According to DD-PBE0 on HSE06 geometries, silicon-site aluminum neighboring oxygen-site nitrogen (AlSi–NO) in zircon-type HfSiO4 (charge +3, spin 1/2, about C1 symmetry, nucleus: Si with 4 O at 1.62 to 1.64 Å, 3.02 Å from the atom with the most spin) has a Voronoi spin population of the atom of 0.001 electrons. According to HSE06 (partly with r²SCAN force constants) + T-matrix and Boltzmann transport, gallium-site chromium (CrGa) in corundum-type Ga2O3 (charge state 0, 3 unpaired spins, defect concentration 1e20 cm⁻³) (remark: the same calculation in r2SCAN missed its lab check; leaves out scattering by the defect's spin or reorientation) has a mode-averaged phonon-defect scattering rate at 1.5 THz with only the interatomic force constants (IFCs) perturbed of 0.14 ns⁻¹, a mode-averaged phonon-defect scattering rate at 2 THz with only the interatomic force constants (IFCs) perturbed of 0.45 ns⁻¹, a mode-averaged phonon-defect scattering rate at 3 THz with only the interatomic force constants (IFCs) perturbed of 2.4 ns⁻¹, a mode-averaged phonon-defect scattering rate at 4 THz with only the interatomic force constants (IFCs) perturbed of 12 ns⁻¹, a mode-averaged phonon-defect scattering rate at 6 THz with only the interatomic force constants (IFCs) perturbed of 18 ns⁻¹ and a mode-averaged phonon-defect scattering rate at 8 THz with only the interatomic force constants (IFCs) perturbed of 15 ns⁻¹. At the LAK with a full core hole on r²SCAN geometries level, an O atom (neighbours Ga at 1.91 Å (which has 4 O), Zn at 1.96 Å (4 O), Zn at 2.04 Å (4 O), Zn at 2.07 Å (4 O); 2.21 Å from the defect) at an O vacancy (charge +2; the missing O was bonded to 2 Ga and 2 Zn; nearest metals Ga at 2.1 Å, Zn at 2.2 Å, Zn at 2.4 Å, Ga at 2.4 Å and Zn at 3.2 Å) in amorphous In-Ga-Zn oxide (In:Ga:Zn = 2:1:3) (1 eV broadening, energy scale calibrated to ZnO's measured peak) (remark: such values missed their lab check; a learned potential made the glass) shows an O K-edge XANES onset energy at σ = 0.25 Mb of 531.85 eV, an O K-edge XAS intensity-weighted average energy (IWAE, 528–548 eV) of 538.92 eV, a X-ray absorption peak energy Ep (O K edge, 1st of 3 peaks) of 533.4 eV, a photon energy of O K-edge absorption peak 2 of 3 of 537.4 eV and an oxygen K-edge NEXAFS peak position (3rd peak out of 3) of 544.3 eV. At the HSE06 band edges on the r²SCAN+rVV10 line-up level, a ferroelectric Pca2_1 HfO2(111) film sandwiched between Ru(0001) electrodes under short-circuit conditions (6 cation planes thick, hcp Ru strained to fit the film, abrupt single-domain model, polarization counted from cubic fluorite, with 1/2 O removed and 1/2 N added for each outermost cation at its top interface, polarized toward the top interface) (remark: this method missed its lab check) shows an EC − EF at the interface that the polarisation points away from of 2.46 eV, an electron SBH at the interface on the head side of the polarization vector of 2.34 eV, a hole barrier Φh at the interface with negative bound polarization charge of 3.65 eV and an EF − EV at the interface that the polarisation points towards of 3.77 eV. According to r²SCAN+rVV10, Ta_5 on single-layer MoSe2 (most stable configuration found, no reaction with the surface) (remark: this method missed its lab check; a larger cell may hold a lower, longer shape; rests on an intact structure that is metastable against reacting with the surface) has a binding energy per atom relative to isolated adatoms (positive = bound) of 2.71 eV, an energy to remove one atom from the cluster as an isolated adatom of 3.54 eV, a formation energy per metal atom (reference: bulk metal) of 3.09 eV, an Eb/n relative to isolated gas-phase atoms (positive = bound) of 5.21 eV and a fragmentation energy, N → 3 + 2 atoms, both fragments adsorbed of 5.33 eV. At the r²SCAN+rVV10 level, the band of the Si-O stretch of OH bonded to Si (mixed with the motion of the slab's own bonds; the lower in wavenumber of 2 such; 2 modes per cell) at the reacting site after the step O-SiMe3* + SiCl4 → O-SiCl3* + SiMe3Cl (earlier: SiMe3(NMe2) binds at O-H and loses NMe2 as HNMe2) on α-cristobalite SiO2(101) surface with 4.9 single silanol groups per nm² (slab model with a cell area of 1.6 nm²) (remark: not checked against measurements; the product may have lower forms) shows an out-of-plane IR intensity per cell of 62 km/mol. At the r²SCAN+rVV10 level, the band of the Al-O stretch of OH bonded to two Al and Zn (one mode per cell) at the reacting site after the step O-SiMe3* + ZnEt2 → O-ZnEt* + SiMe3Et (earlier: SiMe3(NMe2) binds at O-H and loses NMe2 as HNMe2) on OH-terminated α-Al2O3(0001) with 15.3 bridging OH nm⁻² (slab model with a cell area of 1.4 nm²) (remark: the product may have lower forms) shows a ⟨d⟩ of the stretching bonds of 1.821 angstrom and a Cartesian IFC between the bonded atoms in the bond direction of 9.9 eV/Å². According to r²SCAN+rVV10, the etch step *InBr2 + Br2(g) → *InBr2-Br + Br (on 1 As), where Br is shared with In (Br2 splitting its Br-Br bond; once the site has reacted with 2 Br2) on adsorbate-free InAs(110) (in-plane supercell area: 1.57 nm2) (remark: not checked against measurements) has a reaction energy ΔEr from the isolated reactants to the product of -2.95 eV. According to DFT-r2SCAN, an N dangling bond (backed by two Si) near the interface of nitrided SiO2 on Si(001) (1.9 Å into the amorphous SiO2 from interface 2, total charge +1, reaction: N-H → bare N + H on a nearby anion) (remark: one path at one site in one model; a carrier stays in the bands, so the reacting atoms have another charge; only H's modes are counted; not checked against measurements) has a zero-point energy correction to the forward activation energy, with hydrogen of -0.129 eV, a zero-point vibrational energy (ZPVE) correction to the forward barrier height, deuterium case of -0.091 eV, a ZPE correction to the reverse activation energy (H) of -0.133 eV, a ΔZPE‡_rev (D) of -0.094 eV, a ZPE(final state) − ZPE(initial state), H isotope of 0.004 eV and a change in reaction energy due to zero-point energy, deuterated of 0.003 eV. At the DFT-HSE06 level, a substitutional zinc impurity neighboring chromium at an interstitial site (Zn_Si–Cr_i) in Si (charge -1, spin 5/2, about C3v symmetry, nucleus: Si with 4 Si at 2.32 to 2.36 Å, 4.83 Å from the atom with the most spin, mean of 3 alike) shows a Voronoi spin population of the atom of 0.018 electrons, a PAW-sphere s spin population of the atom of 0.004 electrons, a local p-channel spin population (PAW-sphere projection) of 0.002 electrons and an integrated d spin density inside the atomic PAW sphere of 0.002 electrons. At the DFT-HSE06 level, boron-site silicon neighboring a boron vacancy defect (SiB–VB) in hexagonal BN (at the measured lattice, charge -1, spin 1/2, about C1 symmetry, nucleus: B with 3 N at 1.39 to 1.47 Å, 3.89 Å from the atom with the most spin) shows a ¹¹B quadrupolar coupling constant CQ of 3.44 MHz, a nuclear quadrupole coupling asymmetry η of 0.54, a Voronoi spin population of the atom of 0.011 electrons, a PAW-sphere s spin population of the atom of 0.003 electrons and a local p-channel spin population (PAW-sphere projection) of 0.005 electrons. At the rev-vdW-DF2//r²SCAN+rVV10 level, the reaction YCl3(N2H4)2* + 3 H* (on O) → Y vacancy holding 3 H + YCl3(N2H4)2(g) at a top Y atom (originally bonded to 5 O) on clean (111) surface of bixbyite Y2O3 (in-plane supercell area: 1.94 nm2) (remark: not checked against measurements; a state may be metastable) shows a ΔE_des of the etch product of 5.66 eV.